Simulation summary

[r²SCAN+rVV10 on r²SCAN geometries] Si (elemental silicon) (space group Fd-3m), cleavage along a (111) plane doped with C at Si sites, 1 C per 4 primitive in-plane unit cells (planar density 1.95 × 10¹⁴ cm⁻²), electrically neutral cell, fracture plane between layers initially 2.36 Å apart (remark: not checked against measurements; may be of another magnetic state): W_sep(with C) − W_sep(pure) per C atom for rigid cleavage = 0.26 eV, σ_max of the rigid traction–separation curve (estimated at the r²SCAN peak position) = 24.1 GPa, estimated change in peak cohesive stress (σ_max − σ_max,pure)/σ_max,pure at the r2SCAN peak-traction opening = 6.0 %